Calculated properties

Within r²SCAN-D4//ωB97X-D3(BJ), gaseous Mn(CO)3 (name: tricarbonylmanganese) (remark: not checked against measurements) is found to have an IE_v of 7.53 eV and a vertical first electron affinity of 1.28 eV.

Si in place of one Ti atom 2.2 Å below the Ti(0001) surface was studied in r²SCAN+rVV10 on rescaled rev-vdW-DF2 geometries (remark: the same calculation in rev-vdW-DF2 missed its lab check on pure metals; magnetic, but relaxed without spin), where its substitution energy of Si for Ti relative to bulk Si and bulk Ti equals -1.62 eV and its segregation energy E_seg with respect to the same type of site at a depth of 4.5 Å (negative if this site is favoured) equals 0.17 eV.

An O atom (bonded to 2 In and 2 Zn; 3.35 Å from the defect) at interstitial H (charge -1; as a hydroxyl; nearest metals Zn at 2.3 Å, Zn at 2.4 Å, In at 2.5 Å, In at 2.7 Å and In at 3.3 Å) in amorphous indium gallium zinc oxide with an atomic ratio of In:Ga:Zn = 2:1:2 was studied in r2SCAN meta-GGA (remark: such values missed their lab check; a learned potential made the glass; metals trap two of the electrons, and in HSE06 such forms are almost never as stable as charge +1; includes a lasting rearrangement of the glass; the sign means little, as η is near 1), where its ¹⁷O QCC (C_Q) equals -2.49 MHz and its asymmetry parameter of the nuclear quadrupole interaction equals 0.98.

Within HSE06 hybrid DFT, Y on Al's site in alpha-AlF3 (space group R-3c) is found to have a nearest-neighbour Y–F distance, charge state +1 of 2.07 Å, a distance of the Y atom from the lattice site, charge +1 of 0.07 Å, a nearest-neighbour Y–F distance, charge state 0 of 2.09 Å and a distance of the Y atom from the lattice site, charge 0 of 0.00 Å.

Within B2GP-PLYP-D3(BJ)//ωB97X-D3(BJ), the appearance of Y⁺ from gas-phase YS under electron impact (co-products: S + 2 e⁻) (remark: not checked against measurements; a ground state's spin is unsure) is found to have a thermodynamic threshold (T = 0 K) of 11.55 eV.

adsorbed CCHCHCHCCHCHC on Rh(111) with preadsorbed I at 3.0 atoms/nm² (lateral cell area: 1.01 nm²) was studied in RPBE//rev-vdW-DF2 (remark: the same calculation in rev-vdW-DF2 missed its lab check on clean surfaces), where its energy of formation from CH4(g) and H2(g) equals 11.57 eV and its shift in adsorption energy vs. the clean surface (positive if weaker) equals 1.13 eV.

Within HISS, a F_i center in ZnGaInO4 (space group P2/m) (cation-ordered structure, total magnetic moment 3 μB for q = +2 and 2 μB for q = +1, metastable configuration at q = +1) (remark: the same atoms are lower as another defect) is found to have an offset ΔQ of the potential energy curve minima for charge states +2 and +1 of 3.89 amu^½ Å and a ΔR_max between charge states +2 and +1 of 0.30 Å.

gaseous Zn(NEtMe) (name: (ethylmethylamido)zinc) was studied in r²SCAN-D4//ωB97X-D3(BJ) (remark: not checked against measurements), where its IE_v equals 7.25 eV, its vertical first electron affinity equals 1.09 eV, its adiabatic electron affinity Eea equals 1.32 eV and its anion vertical detachment energy equals 1.59 eV.